Calculated properties

| formula | symmetry | system | theory | result |
|---|---|---|---|---|
| orthorhombic ZnCu2Pt6 | Fmmm | - | DFT-LDA | average DOS within approximately ±0.2 eV of the Fermi level 0.886 states/eV per atom |
| CrB-type ScSi | Cmcm | at 4 GPa | MS1 | average DOS within approximately ±0.2 eV of the Fermi level 0.473 states/eV per atom; mean Fermi speed 4.701 10⁵ m/s |
| tetragonal HgAg2SiO4 | I-4 | - | DFT-LDA | average DOS within approximately ±0.2 eV of the Fermi level 0.077 states/eV per atom |
| tetragonal SnInPd2 | P4/mmm | - | DFT (PBEsol) | average DOS within approximately ±0.2 eV of the Fermi level 0.351 states/eV per atom |